Calculations on orthorhombic Zr2TaGe6 (C222) with HSE yield a heat of formation of -0.5 eV/atom.

With r²SCAN, we obtain for orthorhombic ZrNiSi3 (Cmmm) (P = 12 GPa) an electronic DOS in a window of about ±0.2 eV centered on the Fermi energy of 0.192 states/eV per atom.